Simulation summary

MoRh2Cu (space group I4/mmm), (100) surface, 5.8 Å film / DFT (PBEsol) / surface energy 2.9 J/m²
NbVB (niobium vanadium boride) (space group #139), (001) surface plane, film 19.5 angstroms in thickness / DFT (PBEsol) / surface energy 3.4 J/m²
MnCuGa (space group P-62m), (10-10) surface, 8.1 Å film / PET-OMat-S (machine-learned potential) / surface energy 1.3 J/m²
BaIrNiAs$_2$ (barium iridium nickel arsenide) (space group #119), (100) surface plane, film 4.0 angstroms in thickness / HSE06 hybrid DFT (remark: doubtful: it includes the strain energy of another functional's geometry) / surface energy 0.7 J/m²
V$_2$RhC (vanadium rhodium carbide) (space group #160), (11$\bar{2}$0) surface plane, film 8.5 angstroms in thickness / MACE-MPA-0 (machine-learned potential) / surface energy 2.8 J/m²
Nb4Au (space group C2/m), (100) surface, 20.2 Å film / DFT (PBEsol) / surface energy 3.3 J/m²
Mn(0001) surface (space group #194), film 9.9 angstroms in thickness / MACE-MPA-0 (machine-learned potential) / surface energy 2.3 J/m²
Y$_2$NiF$_8$ (yttrium nickel fluoride) (space group #12), (110) surface plane, film 5.5 angstroms in thickness / HSE06 hybrid DFT / surface energy 1.0 J/m²